Computed values

[transition-state theory on r2SCAN+rVV10] bare Cu(111), (cyclopentadienyl)tris(dimethylamido)hafnium adsorbed on a full inhibitor layer of hexafluoroacetylacetone (enol) (bound by Hhfac → C5HO2F6* + ½ H2; 2.7 per nm²), 1.48 nm² cell (remark: not checked against measurements; with estimated vibrations): log10 of the rate coefficient for molecular desorption in s⁻¹ at 150 °C = 12.3
[transition-state theory on optB88-vdW//r2SCAN+rVV10] a-SiO2 with a surface OH coverage of 4.1 per nm², bis(ethylcyclopentadienyl)ruthenium adsorbed on a full inhibitor layer of (diethylamino)trimethylsilane (bound by SiMe3(NEt2) + H* → SiC3H9* + C4H11N; 2.8 per nm²), supercell area of 1.45 nm² (remark: not checked against measurements; one patch of a glass that a learned potential made; the slab has a lower form; with estimated vibrations): log10 of the rate coefficient for molecular desorption in s⁻¹ at 150 °C = 9.3, log10 of the rate coefficient for molecular desorption in s⁻¹ at 250 °C = 11.0, log10 of the rate coefficient for molecular desorption in s⁻¹ at 350 °C = 12.2
[transition-state theory on optB88-vdW//r2SCAN+rVV10] pristine Ru(0001), dicarbonyl(cyclopentadienyl)(ethyl)ruthenium adsorbed on a full inhibitor layer of (dimethylamino)trimethylsilane (bound by SiMe3(NMe2) → SiC5H14N* + ½ H2; 1.9 per nm²), supercell area of 1.57 nm² (remark: not checked against measurements; with estimated vibrations): log10 of the rate coefficient for molecular desorption in s⁻¹ at 150 °C = 11.4, log10 of the rate coefficient for molecular desorption in s⁻¹ at 250 °C = 12.6
[transition-state theory on rev-vdW-DF2//r2SCAN+rVV10] pristine Mo(110), H2 adsorbed on a full inhibitor layer of ethanol (bound by EtOH → C2H5O* + ½ H2; 5.9 per nm²), supercell area of 1.54 nm² (remark: r2SCAN+rVV10 missed its lab check on layers' densities and losses; the reference surface relaxed to a lower form): log10 of the rate coefficient for molecular desorption in s⁻¹ at 150 °C = 12.1, log10 of the rate coefficient for molecular desorption in s⁻¹ at 250 °C = 12.0, log10 of the rate coefficient for molecular desorption in s⁻¹ at 350 °C = 12.0, log10 of the rate coefficient for molecular desorption in s⁻¹ at 450 °C = 11.9